{"formula": "cubic perovskite LaScO₃", "sg": "Pm-3m, cubic", "xc": "MACE-MPA-0 (machine-learned potential)", "total-energy difference E − E_P2/m [meV atom⁻¹]": 25.55}